Computed values

compound & symmetry & experimental value & method & result \\
\hline
KMgAs & P6$_3$/mmc, No. 194 & - & r2SCAN+rVV10 & bulk modulus K 29 GPa \\
Cs2AgYCl6 & Fm-3m & - & r2SCAN+rVV10 & formation enthalpy -2.2 eV atom⁻¹ \\
KGaO2 & R-3m & KGaO2 (Pbca): density = 3.78 g/cm³ & r2SCAN meta-GGA & ρ$_{calc}$ 4.85 g/cm³; energy above the convex hull of competing phases 148 meV atom⁻¹; cohesive energy per atom 4.24 eV atom⁻¹ \\
ScOBr & P4/nmm, No. 129 & - & HSE06 hybrid DFT & theoretical E$_g$ (direct) 5.22 eV \\